Calculations on an O vacancy with added F near the interface of Al2O3 on Al0.25Ga0.75N(0001) (1.1 Å into the amorphous Al2O3 from interface 2, the N face, (000-1), of Al0.25Ga0.75N against Al2O3) with r2SCAN meta-GGA (remark: one site in one model; shallow levels aren't counted) yield a stable charge from the valence band maximum to the conduction band minimum of Al0.25Ga0.75N of 1 e.
With r2SCAN meta-GGA, we obtain for Al_Si near the SiO2/Al0.25Ga0.75N polar-face interfaces (3.7 Å into amorphous SiO2 from interface 1 (metal-polar Al0.25Ga0.75N(0001)/SiO2), site bonded to 4 O) (remark: one site in one model; shallow levels aren't counted) a stable charge from the valence band maximum to the conduction band minimum of Al0.25Ga0.75N of -1 e.
With HSE06 hybrid DFT, we obtain for a silicon dangling bond back-bonded to three N atoms with an H atom added, near the interface of Si3N4 on the polar faces of Al0.25Ga0.75N (a-Si3N4/Al0.25Ga0.75N(000-1) N-face, interface 2, 5.1 Å into the a-Si3N4) (remark: one site in one model; shallow levels aren't counted; a lower structure may be missing; a form with H as a separate proton is probably lower) a stable charge from the valence band maximum to the conduction band minimum of Al0.25Ga0.75N of 0.00 e.